DFT results

Formula; Method; Remark; Result
Ho (10-10)/MgO (100), lattice match 2; r2SCAN+rVV10; -; "shortest distance across 2.27 Å; interface dipole 2.05 eV"
Al (110)/cubic GaN (110); r2SCAN+rVV10; -; "shortest distance across 1.86 Å; interface dipole -0.336 eV"
SnO2 (100)/AlInP2 (112) [zincblende (110)]; r2SCAN+rVV10; -; "work of separation 1.43 J/m²; shortest distance across 1.68 Å; interface dipole 0.437 eV"
P6/mmm LaZn5(0001) on F-43m SiGe(110); r2SCAN+rVV10 with HSE06 band edges; this method failed a lab check: a barrier's change between two metals on one substrate; "electron barrier 0.775 eV; hole barrier 0.233 eV"